Crystal & Case & Theory & Remark & Result \\
\hline
reaction CH$_3$CH(OH)CH$_2$NCH$_2$(a) → CH$_3$CH(O)CH$_2$NCH$_2$(a) + H(a) on δ-Ni$_2$Si(100), Ni termination, b < a < c axis convention & - & optB88-vdW//rev-vdW-DF2 & not checked against measurements & reaction energy with each species adsorbed separately -0.46 eV \\
reaction MoCp2* + O* → Mo(cyclo[CCHCHCHCH])(Cp)* + OH* on Mo(321) & - & r2SCAN+rVV10//rev-vdW-DF2 & this method puts whole depositions too far uphill & reaction energy with each species adsorbed separately 0.29 eV \\
MoI* → Mo* + I* on Si-terminated Mo$_3$Si(110) & - & r2SCAN+rVV10//rev-vdW-DF2 & this method puts whole depositions too far uphill & reaction energy with each species adsorbed separately 0.82 eV \\
fluorine-doped silicate glass (SiOF) with 7 at% F (Si$_{36}$F$_8$O$_{68}$ supercell) & reaction Si-F + HBr → Si-Br + HF of one molecule with one Si-F bond, one typical 1.58 Å bond, first coordination shell of the target Si: 1 × F at 1.58 Å and 3 × O at 1.60, 1.62, 1.62 Å, leaving F 1-fold coordinated by Si & rev-vdW-DF2 on r2SCAN+rVV10 geometries & the same calculation in r2SCAN+rVV10 missed its lab check on reaction energies; the glass is a bond-switching model & final-state energy relative to the free reactant molecule and pristine glass (by-product in the gas phase, negative if exoergic) 0.68 eV \\
the reaction CH3C(CH)C(CH2)CH3* + O* → CH3C(C)C(CH2)CH3* + OH* on Ru(0001) & - & r2SCAN+rVV10//rev-vdW-DF2 & not checked against measurements & reaction energy with each species adsorbed separately 0.44 eV \\
surface decomposition of AlHCl$_2$* to AlHCl* + Cl* on the Al termination of Al$_3$Ta(110) & - & rev-vdW-DF2 & this method puts whole depositions too far uphill & reaction energy with each species adsorbed separately 0.58 eV \\
CH$_3$CH(CH$_2$)CH$_3$ transfer from Al(CH$_3$CH(CH$_2$)CH$_3$)3Br* to ScBr$_2$* forming Al(CH$_3$CH(CH$_2$)CH$_3$)2Br* and Sc(CH$_3$CH(CH$_2$)CH$_3$)Br$_2$* on Al/Sc-terminated Al$_3$Sc(111) & - & RPBE//rev-vdW-DF2 & this method puts whole depositions too far uphill & reaction energy with each species adsorbed separately -0.82 eV \\
CH$_3$CH$_2$CHC(ads) → CH$_3$CHCHC(ads) + H(ads) on NiSi(111) with mixed Ni/Si termination & - & RPBE//rev-vdW-DF2 & not checked against measurements & reaction energy with each species adsorbed separately 0.19 eV \\
dissociation of adsorbed SiH$_2$F into SiH$_2$* and F* on Si-terminated t-WSi$_2$(112) (tetragonal) & - & optB88-vdW//rev-vdW-DF2 & not checked against measurements & reaction energy with each species adsorbed separately -0.44 eV \\
reaction Co(acac)2* → Co(CH3C(O)CHC(CH2)O)(acac)* + H* on Si-terminated CoSi2(111) & acac: acetylacetonate & RPBE//rev-vdW-DF2 & this method puts whole depositions too far uphill & reaction energy with each species adsorbed separately -0.55 eV \\
fluorinated (0001)-oriented alpha-phase Al$_2$O$_3$, fluorine areal density 15.3×10¹⁴ cm⁻² & ligand transfer F* + Al(CH3)3 → CH3* + AlF(CH3)2, which hands CH3 to a top Al atom (originally bonded to 3 O and 3 F), cell area 1.37 nm² & HSE06-D3(BJ)//r2SCAN+rVV10 & not checked against measurements; a surface atom is also pulled from its site; the product has a lower form & ΔE$_r$ from isolated reactants to desorbed products 2.09 eV; desorption energy of the product molecule 1.79 eV \\
α-cristobalite SiO$_2$(101) with 4.9 × 10¹⁴ F atoms per cm² & ligand transfer F* + Hacac → acac* + HF, which hands acac to a top Si atom (originally bonded to 3 O and 1 F), cell area 1.63 nm² & ωB97M-V//r2SCAN+rVV10 & not checked against measurements; the product has a lower form & ΔE$_r$ from isolated reactants to desorbed products 0.67 eV; desorption energy of the product molecule 0.44 eV \\